DFT results

- VZnCsO4 (#33), temperature: 300: Boltzmann equation in PET-MAD, on a structure that the potential relaxed and DFT didn't mean frequency-normalised phonon linewidth at 300 K from MLIP-based Boltzmann transport 14.7 %
- TlLi3K2O4 (#2), temperature: 300: Boltzmann equation in PET-MAD, on a structure that the potential relaxed and DFT didn't mean frequency-normalised phonon linewidth at 300 K from MLIP-based Boltzmann transport 8.1 %
- Er3Pb3TlTe8 (#166), temperature: 300: Boltzmann equation in PET-OMat, on a structure that the potential relaxed and DFT didn't mean frequency-normalised phonon linewidth at 300 K from MLIP-based Boltzmann transport 16.7 %
- PdCsI3 (#72), temperature: 300: Boltzmann equation in PET-MAD, on a structure that the potential relaxed and DFT didn't mean frequency-normalised phonon linewidth at 300 K from MLIP-based Boltzmann transport 24.4 %
- ThP2 (#11), temperature: 300: Boltzmann equation in PET-MAD, on a structure that the potential relaxed and DFT didn't mean frequency-normalised phonon linewidth at 300 K from MLIP-based Boltzmann transport 11.2 %